DFT results

[r²SCAN+rVV10] polar orthorhombic HfO2 (space group 29) with cation-site Ba at 3.12% and compensating O vacancies on 1.56% of the O sublattice, (111) film, -3% biaxial strain, one Hf31BaO63 SQS: mean Ba charge state from Bader partitioning, positive for electron loss = 1.51 e, mean Hf charge state from Bader partitioning, positive for electron loss = 2.71 e, mean O charge state from Bader partitioning, positive for electron loss = -1.36 e
[r2SCAN] polar orthorhombic (Pca21) Hf0.5Zr0.5O2 with Gd on 12.5% of the cation sites, Si on 6.25% of the cation sites and compensating vacancies on 3.12% of the O sites, stress-free, one quasi-random Hf13Zr13Gd4Si2O62 cell, lowest unconstrained path found for polarization reversal in 32 formula units (remark: not checked against measurements; a more distorted form of the stress-free polar phase is lower): ferroelectric switching barrier = 82.9 meV per formula unit